At the HSE06 on r2SCAN geometries level, an O atom (bonded to 1 In, 1 Ga and 1 Zn; to 2 In and 1 Ga without the defect; 3.29 Å from the defect) at an O vacancy (charge +2; the missing O was bonded to 3 In and 1 Zn; nearest metals Zn at 1.7 Å, In at 2.2 Å, In at 2.3 Å, Ga at 3.1 Å and Ga at 3.3 Å) in glassy InGaZnO4 (remark: such values missed their lab check; a learned potential made the glass; includes a lasting rearrangement of the glass) shows a ¹⁷O quadrupole coupling C_Q (eQV_zz/h) of 5.03 MHz.